DFT results

## C in place of Si close to the boundary between the SiO2 film and the 4H-SiC(1-100) substrate, 2.8 Å into the 4H-SiC from interface 1, at a site bonded to 4 C
HSE06 results
remark: one site in one model; this method missed its lab check
C-13 Fermi-contact coupling constant of the atom with the highest spin density, charge state -1: 135.9 MHz